Simulation summary

At the r²SCAN level, the (001) surface of Hf2Pd2InSb in I-42d (ending in half a plane of Pd over Hf2InSb) shows an outward shift δz of outer Pd atoms with respect to mid-slab of -0.27 Å. According to r²SCAN, a random alloy of Ti3Al0.5In0.5C in Pm-3m has a mixing enthalpy ΔH_mix of -2.3 meV atom⁻¹, an Ω (regular solution model) of -0.046 eV per shared site, a D_calc of 5.08 g/cm^3 and a departure of the cell volume from Vegard's law (positive if larger) of 0.0 %. According to r²SCAN+rVV10, C12H8FeN10 (001) in C2/m (outermost layer H, subsurface N, from the bulk band edges) has an IP of 4.70 eV. According to DD-RSH-CAM, v_{N} in ZnBeGe2N4 in I-4 has a (1+/0) defect level above the top of the valence band of 3.05 eV, a (1+/0) defect level below the bottom of the conduction band of 1.31 eV, a (0/1-) defect level above the top of the valence band of 3.68 eV and a (0/1-) defect level below the bottom of the conduction band of 0.69 eV. At the r²SCAN+rVV10 with HSE06 band edges level, F_{Te} in CaAl2Te4 (calcium aluminum telluride) in P4/nbm shows an unpaired-spin count for q = +1 of 0.00, an unpaired-spin count for q = 0 of 1 and an unpaired-spin count for q = -1 of 0.00. According to HSE06, the (110) surface of Ag2GeSe2S in Cmc21 (ending in SeS over Ge, from the bulk band edges) has a CBM depth below vacuum of 4.86 eV. At the HSE06 level, the (112) facet of Sc2ZrMoO8 (scandium zirconium molybdenum oxide) in Cmmm (outermost layer O, subsurface 3 O, from the bulk band edges) shows an IP of 7.95 eV. At the r²SCAN with HSE06 band edges level, B_{Si} in Al4SiO8 in C2/m shows an unpaired-spin count for q = +1 of 0.00, an unpaired-spin count for q = 0 of 1 and an unpaired-spin count for q = -1 of 0.00. According to r²SCAN with HSE06 band edges, Va_{O} in Ca2VO4Cl in Pbcm (crystallographic site 8e at (0.46, 0.23, 0.62), synthesis conditions most favoring the defect) (remark: further charges may be stable) has an energy of formation for net charge +2 with the electron chemical potential at the VBM of -4.25 eV, an energy of formation for net charge +1 with the electron chemical potential at the VBM of -1.66 eV and an energy of formation for net charge 0 with the electron chemical potential at the VBM of 1.67 eV. At the HSE06 level, the (001) facet of InAl3N4 (indium aluminum nitride) in Cm (outermost layer Al, subsurface N and N, from the bulk band edges) shows an IP of 5.94 eV. According to r²SCAN with HSE06 band edges, v_{N} in BaSiN2 in Cmce (8f site at (0, 0.1, 0.42)) has a (3+/2+) defect level above the top of the valence band of 0.22 eV, a (3+/2+) defect level below the bottom of the conduction band of 3.90 eV, a (2+/1+) defect level above the top of the valence band of 0.63 eV, a (2+/1+) defect level below the bottom of the conduction band of 3.49 eV, a (1+/0) defect level above the top of the valence band of 2.99 eV and a (1+/0) defect level below the bottom of the conduction band of 1.13 eV. According to HSE06, N on O's site next to a vacancy of O in cubic Y2O3 in Ia-3 has a (0/1-) defect level above the top of the valence band of 4.55 eV, a (0/1-) defect level below the bottom of the conduction band of 1.11 eV, a (1-/2-) defect level above the top of the valence band of 5.61 eV and a (1-/2-) defect level below the bottom of the conduction band of 0.05 eV.